According to r2SCAN meta-GGA, CuSb (Cmcm) has a volume of 21 Å^3/atom.